Q: What does DFT (r2SCAN) give for Ca6N3IBr2 [P-3m1]?
A: The theoretical electronic band gap is 2.74 eV.